DFT results

zincblende Si0.5Ge0.5, nickel-on-silicon substitution (NiSi), an ordered alloy, charge -1, spin 1/2, about Cs symmetry by HSE (remark: not the lowest state that a search found; not HSE06's ground state) → N↑ − N↓ summed over all Ge atoms 0.04 electrons, N↑ − N↓ summed over all Ni atoms 0.89 electrons, N↑ − N↓ summed over all Si atoms 0.07 electrons